First-principles data

| crystal | space group | case | functional | calculated band gap [eV] | observed |
|---|---|---|---|---|---|
| (1 0 0) lithium metatantalate surface | Cmcm, No. 63 | 9.9 Å film | DFT-LDA | 3.22 | bulk LiTaO3 (R3c): band gap = 4.7 eV |